Computed values

| Crystal | Symmetry | System | Theory | Result |
|---|---|---|---|---|
| Sc5MoN6 | C2/m | (010) surface, 9.3 Å film | HSE12s | average DOS within approximately ±0.2 eV of the Fermi level 0.387 states/eV per atom |
| Ni2CuAl5 | R3m | (11-20) surface, 4.2 Å film | DFT (PBEsol) | average DOS within approximately ±0.2 eV of the Fermi level 0.741 states/eV per atom |
| RhV (100) | Cmmm | 11.5 Å slab | DFT (r2SCAN) | average DOS within approximately ±0.2 eV of the Fermi level 1.083 states/eV per atom |
| Ge₃La₃Pd (010) | Imm2 | 10.8 Å slab | DFT (PBEsol) | average DOS within approximately ±0.2 eV of the Fermi level 0.945 states/eV per atom |
| HfMg₃Sc₄ (110) | P4/mmm | 4.5 Å slab | r2SCAN+SOC | average DOS within approximately ±0.2 eV of the Fermi level 1.153 states/eV per atom |
| BaIr | P63/mmc | - | BEEF-vdW | average DOS within approximately ±0.2 eV of the Fermi level 0.483 states/eV per atom; average electron speed at the Fermi level 6.212 10⁵ m/s |
| Ag₂Pt | P3̄m1 | - | HISS | average DOS within approximately ±0.2 eV of the Fermi level 0.280 states/eV per atom; average electron speed at the Fermi level 11.37 10⁵ m/s |
| Ag₂F₅Zn (010) | Cmcm | 10.8 Å slab | DFT (LDA) | average DOS within approximately ±0.2 eV of the Fermi level 0.484 states/eV per atom |